## ScInSe2 (P63/mmc)
r2SCAN+rVV10 results
average volume per atom: 24.9 Å^3/atom

## Zn₂Pt₃O₈ (P4₃32, cubic)
DFT (r2SCAN) results
average volume per atom: 11.8 Å^3/atom